Simulation summary

Q: What does r2SCAN+rVV10 on rev-vdW-DF2 geometries give for an ordered monolayer of the alcohol C12H26O (R-OH → RO* + ½ H2, R = dodecyl) on clean (110) facet of RuAl (3.99 molecules per nm², 1 per cell) (remark: not checked against measurements; r2SCAN+rVV10's magnetism here may be an artefact)?
A: The monolayer formation energy per molecule from the uncoated substrate and the vapor (negative values favorable) is -2.07 eV and the substrate workfunction (WF) before SAM deposition is 4.80 eV.

Q: What does HSE06 on r2SCAN geometries give for an O atom (bonded to 1 In, 1 Ga and 1 Zn; 3.16 Å from the defect) at interstitial H (charge +1; as a hydroxyl; nearest metals Zn at 2.2 Å, Zn at 2.6 Å, Ga at 2.7 Å, Ga at 2.8 Å and In at 2.9 Å) in amorphous In-Ga-Zn-O (In:Ga:Zn = 1:2:1) (remark: such values missed their lab check; a learned potential made the glass)?
A: The ¹⁷O NMR quadrupolar coupling parameter C_Q is 4.55 MHz.

Task: estimate the r2SCAN+rVV10 result for a surface Cu atom (bonded to 8 Cu, and to O of the adsorbate; 0.1 Å above the adsorbate-free surface's top heavy atom; one of 4 alike) beside adsorbed atomic O on pristine copper (100) substrate (coverage 0.99 per nm²).
Answer: minimum bond distance r_min(Cu–Cu) 2.48 Å, max. Cu-Cu bond distance 2.61 Å and bond length between surface Cu and adsorbate O 1.96 Å

Task: estimate the result of a mean-field microkinetic model on r2SCAN+rVV10//rev-vdW-DF2 (worse than guessing on published processes) for thermal ALD of Ni on Ni(111) using Ni(EtCp)2 followed by H₂O (doses: 10 Pa for 2 s then 100 Pa for 10 s, with 5 s purges) (remark: this model missed its lab check; the model has no sink for the precursor's carbon, so any that stays limits growth; self-limited growth, with solid C favoured).
Answer: net Ni growth per cycle at 300 °C 0.43 atoms/nm²

Q: What does ωB97X-D3(BJ) give for the transition state of the gas-phase reaction Ru(C2H5)Cp(CO)2 + Si(NH2)(OSiH3)3 → Ru(NHSi(OSiH3)3)Cp(CO)2 + C2H6 (singlet path, step 2 of 3; second reactant: a molecular model of an amino group on oxide; surface modeled: silicon oxynitride)?
A: The modulus of the imaginary frequency ω‡ is 68 cm^-1, the C–N distance for the extra bond between the two reactants is 1.42 Å, the Mayer bond index of the additional C–N bond joining the two reactants is 0.77 and the sum of Hirshfeld charges on the atoms of the first reactant is 0.06 e.

Task: estimate the PBEsol ΔSCF on HSE06 geometries result for an O atom (bonded to 3 Hf at 1.96 to 2.07 Å; 1.5 Å from the defect's centre; 2.2 Å into the amorphous HfO2 from the SiO2/HfO2 interface nearest the channel's upper face) at an O vacancy (charge +2; 1.6 Å into the amorphous HfO2 from the SiO2/HfO2 interface nearest the channel's upper face) in a stack of film of HfO₂ on SiO₂-covered Si(001) (remark: atoms' shifts narrowly missed their lab check; one small model of the interface; includes a wider rearrangement of the stack; atoms move off their sites; the defect has rebonded away from its first site; a final state kept from drawing electrons into an empty level; without the defect, a final state kept from drawing electrons into an empty level; not converged with the cell's size).
Answer: defect-induced shift in the O 1s binding energy of the same atom 0.35 eV and ΔE_B^initial(O 1s) vs. the same atom without the defect 0.16 eV

Task: estimate the r2SCAN result for an O atom (bonded to 2 In and 1 Ga; 2.73 Å from the defect) at interstitial H (charge -1; as a hydroxyl; nearest metals Zn at 2.5 Å, Ga at 2.7 Å, In at 2.7 Å, Zn at 2.7 Å and In at 2.9 Å) in amorphous In-Ga-Zn oxide (In:Ga:Zn = 3:1:1) (remark: such values missed their lab check; a learned potential made the glass; it may ionize in a larger cell; metals trap two of the electrons, and in HSE06 such forms are almost never as stable as charge +1).
Answer: ¹⁷O NMR quadrupolar coupling parameter C_Q 1.94 MHz and electric-field-gradient (EFG) asymmetry η 0.85

Task: estimate the PBEsol ΔSCF on r2SCAN geometries result for an O atom (bonded to 3 Hf at 2.03 to 2.27 Å and 1 La at 2.28 Å; bonded to the added La; 3.4 Å into the amorphous HfO2 from the electrode's outer plane) at La on Hf's site (2.7 Å into the amorphous HfO2 from the electrode's outer plane) in a stack of Ti₃AlC(001)/a-HfO₂/Ti₃AlC(001) stack (remark: atoms' shifts narrowly missed their lab check; one small model of the interface; the stack's own moments are left out; the oxide's binding energies are probably too high).
Answer: O 1s core-electron binding energy (CEBE) from the Fermi level, with one-line calibration to experiment 531.25 eV

Q: What does rev-vdW-DF2 give for the band of the antisymmetric Si-O stretch of O bonded to two Si (mixed with the rock of CH3 bonded to N; one mode per cell) at the reacting site after the step O-SiMe3* + SiH(NMe2)3 → O-SiH(NMe2)2* + SiMe3(NMe2) (earlier: SiMe3(NMe2) binds at O-H and loses NMe2 as HNMe2) on OH-terminated α-cristobalite SiO₂(101) with 4.9 single Si-OH groups per nm² (1.6 nm² cell) (remark: the product may have lower forms)?
A: The average bond length for the stretching mode is 1.635 Å.

Q: What does LAK on r2SCAN geometries give for an O atom (bonded to 2 Ga and 1 Zn; 2.50 Å from the defect) at an O vacancy holding one H (charge -1; as H on metal; the missing O was bonded to 3 Ga; nearest metals Ga at 1.7 Å, Ga at 2.0 Å, Ga at 2.2 Å, Ga at 3.0 Å and Zn at 3.3 Å) in amorphous InGaZnO4 (cooled at 3 K/ps) (remark: such values missed their lab check; a learned potential made the glass; metals trap two of the electrons, and in HSE06 such forms are almost never as stable as charge +1)?
A: The ¹⁷O NMR quadrupolar coupling parameter C_Q is 4.59 MHz.

Task: estimate the HSE06 on r2SCAN geometries result for AlP (F-43m) with a substitutional germanium concentration of 1.5×10²¹ cm⁻³ (6.25% of the phosphorus sublattice) (periodic array of neutral dopants, at the undoped r2SCAN lattice, no spin-orbit coupling) (remark: not checked against measurements; its carriers are neither clearly free nor bound; the valence band edge is ill-defined).
Answer: calculated center of gravity of the in-gap impurity band relative to the valence-band maximum 0.15 eV, calculated lowest energy of the dopant-induced band in the gap, referenced to the top of the valence band -0.13 eV, calculated upper edge of the dopant-induced band in the gap with respect to the valence-band maximum 0.48 eV, in-gap impurity band (IB) occupancy 83 %, fraction of the in-gap impurity band localized on Ge 31 % and combined contribution of the sites adjacent to the Ge dopant to the in-gap defect band 16 %

Q: What does LC-ωPBE-D3(BJ)/SMD//B3LYP-D4 give for Si-N bond cleavage in Si(NH₂)₂(OH)-N(SiH₃)₂ (silicon nitride cluster model) by HO₂⁻ in water, O-O bond of HO₂⁻ retained (3 further explicit waters, etchant at 1 mol/L, associative path) (remark: this method missed its lab check; in ωB97M-V/SMD it lies below a neighboring minimum, so is no barrier from that side)?
A: The Gibbs free energy of the second transition state (H transfer) relative to the separated reactants at 25 °C is 45.3 kJ mol⁻¹.

Q: What does r2SCAN+rVV10 on rescaled PBEsol geometries give for the (650) surface of Ir in Fm-3m (unreconstructed, vicinal to (110)) (remark: not checked against measurements)?
A: The surface energy γ is 3.59 J/m^2.

Q: What does HSEsol give for Hf on Al's site next to Mg on Al's site in theta-Al2O3 in C2/m (in its lowest form at each charge) (remark: its two charges lie on unlike sites or axes; not checked against measurements)?
A: The E(0/-1) - E_VBM is 6.18 eV, the pressure coefficient of the energy separation from the VBM up to the (0/-1) level is 8 meV/GPa and the rate of change with pressure of E_C − E_T for the (0/-1) level is 37 meV/GPa.

Q: What does rev-vdW-DF2 give for B adatom on the Rh(211) surface with an initial B areal density of 11.2 nm⁻² (1.78 nm² cell)?
A: The net QTAIM charge on the adsorbate is -0.01 e, the ΔWF on adsorption is 0.03 eV and the wavenumber of the stiffest harmonic adsorbate mode is 731 cm^-1.

Task: estimate the harmonic transition-state theory on optB88-vdW//rev-vdW-DF2 result for the reaction NiCp(NO)* → Ni(Cp)* + NO* on Ni-terminated δ-Ni2Si(100) (axes b < a < c) precovered with 2.9 N(CH3)2 per nm² (1.05 nm² cell) (remark: the same calculation in rev-vdW-DF2 missed its lab check on clean surfaces' barriers; the barrier may be too high, as the path starts above the reactants' lowest state; the layer rearranges into a higher form than its reference, and a lower one may exist; may be too fast, as any rise to the separated fragments isn't counted).
Answer: base-10 logarithm of the reaction probability per incident gas molecule at 300 °C, if not blocked by the layer 0.0

Q: What does transition-state theory on HSE06-D3(BJ)//r2SCAN+rVV10 give for the etch step (*N)2(*NH)Si(SH) + HF(g) + H2O(g) → (*N)2SiF(SH) + *NH2 + H2O(g) (HF breaking the Si-N back bond (to *NH), with H2O as the proton's relay) on (0001) face of beta-Si₃N₄ carrying 6.0 NH₂ and 6.0 NH groups per square nanometer (1.50 nm² cell) (remark: r2SCAN+rVV10 missed its lab check on barriers; a higher saddle may lie on the way; a proton is already shared or passed in the adsorbed state; the path runs on past a lower adduct; the products lie above the transition state)?
A: The log10 of the forward rate constant (s⁻¹) at 25 °C, starting from the adsorbed reactant is -25.8, the log10 of the forward rate constant (s⁻¹) at 250 °C, starting from the adsorbed reactant is -9.3 and the log10 of the forward rate constant (s⁻¹) at 600 °C, starting from the adsorbed reactant is -0.6.

Q: What does r2SCAN+rVV10 give for Ruddlesden-Popper Sr₅Ti₄O₁₃ with Ti-site Sn substitution (x = 1/2 per formula unit) (stress-free, space group C2, the ideal Ruddlesden-Popper cell's axes a ≤ b) (remark: not checked against measurements)?
A: The unit-cell edge length a is 3.903 Å, the lattice constant b is 3.903 Å, the lattice parameter c is 36.127 Å, the V/f.u. is 275.17 Å3 and the ⟨B–X–B⟩ angle (B = octahedral cation, X = bridging anion) is 174.4 °.

Task: estimate the HSE06 on r2SCAN+rVV10 geometries result for α-PbO2-type TiO2 with 1 Er for Ti and 1 F for O in 8 formula units (lowest arrangement found, stress-free) (remark: the same calculation in r2SCAN+rVV10 missed its lab check; the frozen 4f shell biases this method; these methods wrongly put other TiO2 phases below rutile; the α-PbO2-type cell's phonons weren't tested).
Answer: ΔE vs. rutile -11.6 meV per formula unit

Q: What does PBEsol on r2SCAN geometries give for an osmium dopant on a zirconium site in cubic ZrN (zirconium nitride) in Fm3̄m, cubic (remark: not checked against measurements)?
A: The dissolution energy of Os with elemental bulk Os and Zr as reference states is 6.13 eV.

Task: estimate the r2SCAN result for Si substituting for Ga near the a-SiO₂/a-InGaZnO₄ interface (3.7 Å into the amorphous InGaZnO4 from interface 2, at a site bonded to 5 O) (remark: one site in one model; shallow levels aren't counted).
Answer: Fermi-level-independent charge state in the band gap of amorphous InGaZnO₄ 1 e

Q: What does transition-state theory with Eckart tunneling on ωB97M-V//ωB97X-D3(BJ) give for the gas-phase reaction Mo(MeCp)(CO)(NO) + Si(OH)(CH3)(OSiH3)2 → MoH(OSi(CH3)(OSiH3)2)(MeCp)(CO)(NO) (second reactant: a molecular model of a silanol beside a methyl; surface modeled: a low-k organosilicate) (remark: not checked against measurements; overstated, as the saddle lies below the reactants)?
A: The log10 of the reaction efficiency k/k_coll at 100 °C in the high-pressure limit is -3.7, the log10 of the reaction efficiency k/k_coll at 200 °C in the high-pressure limit is -4.7, the log10 of the reaction efficiency k/k_coll at 300 °C in the high-pressure limit is -5.3 and the log10 of the reaction efficiency k/k_coll at 400 °C in the high-pressure limit is -5.7.

Task: estimate the r2SCAN+rVV10 on rev-vdW-DF2 geometries result for an ordered monolayer of the carboxylic acid C7H5F9O2 (R-COOH → RCOO* + H*, R = 1H,1H,2H,2H-perfluorohexyl, H* on a surface anion) on (001) face of bare monoclinic HfO₂ (2.53 molecules per nm², 2 per cell) (remark: not checked against measurements; the surface may rebuild to a lower form; includes a rearrangement of the surface).
Answer: monolayer formation energy per molecule from the uncoated substrate and the vapor (negative values favorable) -3.52 eV

Q: What does DD-PBE0 on HSE06 geometries give for the aluminum vacancy neighboring a sulfur dopant on a nitrogen site in AlN (aluminum nitride) (charge +1, spin 3/2, about Cs symmetry) (remark: the ground state is unsure)?
A: The spin population summed over all Al atoms is 0.06 electrons, the spin population summed over all N atoms is 2.78 electrons and the spin population summed over all S atoms is 0.15 electrons.

Task: estimate the PBEsol (partly with r2SCAN force constants) + T-matrix result for selenium on a lattice site in Si (charge +2) (remark: not checked against measurements; from a small supercell, whose images affect the defect strongly).
Answer: frequency of the lowest phonon-scattering resonance, sharp or broad, determined from scattering phase shifts 6.8 THz

Task: estimate the rev-vdW-DF2 on r2SCAN+rVV10 geometries result for the reaction Si-N + H2 → Si-H + H-N of one molecule with one Si-N bond in Si₄O₅N₂ in non-crystalline form (at one 1.73 Å bond picked as typical, with the attacked Si bonded to 2 O and 2 N, and the leaving N to 3 Si at angles of 131° and 131° to the bond) (remark: not checked against measurements; a learned potential made the glass).
Answer: pre-reactive complex energy relative to the separated reactants (free molecule and empty glass) -0.10 eV

Task: estimate the binary-encounter-Bethe (BEB) theory on Hartree-Fock orbitals with an ωB97M-V threshold result for gaseous SnH2(NH2)2 (name: diamidodihydridotin) (remark: this method missed its lab check).
Answer: maximum total EI cross section 9.68 Å²

Q: What does rev-vdW-DF2 give for an ordered monolayer of the sulfonic acid C8H18O3S (R-SO3H → RSO3* + H*, R = octyl, H* on a surface anion) on adsorbate-free hexagonal-phase La₂O₃(0001) (3.74 molecules per nm², 2 per cell) (remark: includes a rearrangement of the surface)?
A: The tail gauche bond count is 0 per cell, the mean number of surface anchoring bonds is 4 per molecule and the average O(molecule)–La(surface) bond distance is 2.80 Å.

Q: What does r2SCAN give for diffusion of the pair of substitutional S and a vacancy on Ni sites along the (110) twin boundary in MnP-type NiSi (remark: not checked against measurements)?
A: The activation energy for migration along [001] is 2.36 eV, the activation energy for migration along [11̄0] is 2.36 eV, the lowest-direction migration energy relative to bulk is 0.21 eV and the migration barrier in the easiest direction minus the bulk's, plus the segregation energy is -0.65 eV.

Task: estimate the HSE06 result for Sn_W with adjacent adsorbed H in monolayer 2H-WS₂ without substrate (remark: the same atoms are lower as another defect; such values missed their lab check).
Answer: E(+1/0) - E_VBM 0.36 eV, E_CBM - E(+1/0) 2.00 eV, (+1/0) charge transition level relative to the vacuum level -5.76 eV, E(0/-1) - E_VBM 1.20 eV, E_CBM - E(0/-1) 1.16 eV and (0/-1) charge transition level relative to the vacuum level -4.91 eV

Task: estimate the r2SCAN+rVV10 result for a T-phase (P4mm) PbTiO₃ (001) layer between two grounded Rh (001) contacts (16 cation planes thick, ending in TiO2 below and PbO above, fcc Rh strained to fit the film, abrupt single-domain model, polarized away from the top interface, planes counted from the interface that the polarization points away from) (remark: not checked against measurements).
Answer: layer-averaged cation Bader charge (cation layer 1) 1.36 e, layer-averaged cation Bader charge (cation layer 2) 2.30 e, layer-averaged cation Bader charge (cation layer 3) 1.43 e, layer-averaged cation Bader charge (cation layer 4) 2.31 e, layer-averaged cation Bader charge (cation layer 5) 1.44 e and layer-averaged cation Bader charge (cation layer 6) 2.31 e

Q: What does HSE06 on r2SCAN geometries give for a Ga atom (bonded to 5 O; 2.01 Å from the defect) at an O vacancy (charge +2; the missing O was bonded to 2 In and 1 Ga; nearest metals Ga at 2.0 Å, In at 2.3 Å, In at 2.5 Å, Ga at 2.7 Å and In at 3.0 Å) in amorphous InGaO_x (In/Ga = 2/1) (remark: such values missed their lab check; a learned potential made the glass)?
A: The nuclear quadrupole coupling constant C_Q of ⁷¹Ga is 17.6 MHz.